Simulation summary

Ti<sub>3</sub>FeCo<sub>4</sub> (P4/mmm) | r²SCAN | calculated band gap E<sub>g</sub>: 0.00 eV
Sr<sub>3</sub>Sn<sub>2</sub>As<sub>4</sub> (C2/c) | r2SCAN+rVV10 | calculated minimum direct band gap: 0.37 eV | calculated band gap with SOC: 0.23 eV
C<sub>6</sub>H<sub>12</sub>ClNO<sub>3</sub> (P2<sub>1</sub>) | r2SCAN+rVV10 | E above hull: 146 meV/atom | cohesive energy: 4.35 eV atom⁻¹ | calculated density: 1.54 g/cm³
TiV6W5 (Immm) | r²SCAN | Ti spin moment magnitude (with SOC): 0.31 Bohr magnetons | total spin moment (SOC included): 1.04 μB per formula unit